Computed values

ordered Sn0.5Si0.5O2 [P21212, #18] | DFT (PBEsol) | lowest optical phonon frequency at Γ (imaginary shown as negative) 169.9 cm^-1 | average high-frequency dielectric constant 4.146 | direction-averaged n(0) 2.036
TiTaSi2 [P-6m2] | PET-OMAD-S (machine-learned potential) | lowest optical phonon frequency at Γ (imaginary shown as negative) 145.4 cm^-1